Computed values

Calculations on TiSnO4 in Pnc2 (-2.4% [010] uniaxial strain, lateral dimensions fixed) with PBE yield a lowest optical phonon frequency at Γ (imaginary shown as negative) of 147.7 cm^-1, a direction-averaged optical dielectric constant of 5.536 and a static refractive index n(0) averaged over directions of 2.353.

With SevenNet-l3i5 (machine-learned potential), we obtain for HfZrTiN3 in I4mm a lowest optical phonon frequency at Γ (imaginary shown as negative) of 122.1 cm^-1.

Calculations on InGa2N3 in I-4m2 (-1% strain applied along the [001] axis) with PBEsol yield a lowest optical phonon frequency at Γ (imaginary shown as negative) of 122.7 cm^-1.

With PET-OMat-S (machine-learned potential), we obtain for PdPt2 in P-3m1 a lowest optical phonon frequency at Γ (imaginary shown as negative) of 61.69 cm^-1.

With PBE, we obtain for strontium titanate (SrTiO3) in Amm2 (+1% isotropic strain within the (010) plane) a lowest optical phonon frequency at Γ (imaginary shown as negative) of -114.5 cm^-1, a direction-averaged optical dielectric constant of 5.843 and a static refractive index n(0) averaged over directions of 2.417. In the lab, unstrained SrTiO3 (Pm-3m) shows an electronic permittivity of 6.1 (from refractive index squared). In the lab, unstrained SrTiO3 (cubic, Pm-3m) shows a refractive index of 2.41 (mean index).

With SevenNet-0 (machine-learned potential), we obtain for NiPt3Si4 in Pm a lowest optical phonon frequency at Γ (imaginary shown as negative) of 35.29 cm^-1.

Calculations on trigonal tellurium with PBEsol+D3 yield a lowest optical phonon frequency at Γ (imaginary shown as negative) of 75.83 cm^-1.

With LDA, we obtain for InAlPSb in R3m a lowest optical phonon frequency at Γ (imaginary shown as negative) of 52.07 cm^-1.

Calculations on a 2D sheet of yttrium iodide (YI3) with PBE yield a lowest optical phonon frequency at Γ (imaginary shown as negative) of 28.61 cm^-1.

With PBEsol, we obtain for h-BN-type magnesium oxide (external pressure of 16 GPa) a lowest optical phonon frequency at Γ (imaginary shown as negative) of 299.7 cm^-1.

With SevenNet-0 (machine-learned potential), we obtain for In5N2Sb3 in I-4m2 (remark: doubtful: it relaxed to a cell whose proportions differ from the given one's by over 8%) a lowest optical phonon frequency at Γ (imaginary shown as negative) of 12.54 cm^-1.

Calculations on ilmenite-type zinc metatitanate with PBEsol yield a lowest optical phonon frequency at Γ (imaginary shown as negative) of 138.1 cm^-1, a direction-averaged optical dielectric constant of 5.900, a static refractive index n(0) averaged over directions of 2.429 and an optical anisotropy Δn (ne − no) of -0.239.